gaseous MoO2(OH)2 by PBE0-D3(BJ) => d_min(Mo-O), central atom to ligand 1.673 Å, longest Mo-O bond length, centre to ligand 1.873 Å, q(Mo) of the central atom, IAO 1.84 e, net atomic charge of the central molybdenum atom by Bader partitioning 2.72 e